Calculated properties

Calculations on alpha-NbPd3 (r2SCAN lattice parameters and atomic positions) with PBEsol yield a vF (Fermi-surface average) of 5.29 ×10⁵ m/s.